DFT results

Calculations on CuAgAsP3 (P21/c) with AMSET without the carriers' screening of phonons (r2SCAN's bands fitted to HSE06's, with spin-orbit coupling) yield a maximum p-type power factor along the best axis at 600 K from AMSET of 84.4 μW/(cm K²), an electrical conductivity σ computed with AMSET for 10¹⁹ cm⁻³ hole doping at 600 K of 86 S/cm and a hole mobility at p = 10¹⁹ cm⁻³ and 600 K (AMSET) of 53 cm²/(V s).